Calculated properties

## ScTlCaN<sub>2</sub> (R3m, no. 160)
PBE results
calculated band gap: 1.84 eV

## MoSSe, sheet, ε = +3.6% along the shortest lattice translation, zero transverse strain
PBE results
lowest optical phonon at the zone centre (negative if imaginary): 195.2 cm⁻¹

## barium zinc fluoride (Cmc2<sub>1</sub>, no. 36), +0.5% [100] uniaxial strain
HSE06@PBE results
calculated smallest direct gap: 7.139 eV

## Zn<sub>2</sub>HgS<sub>3</sub> (P3m1, no. 156)
LDA results
hole mass (harmonic mean over directions): 0.296 m_e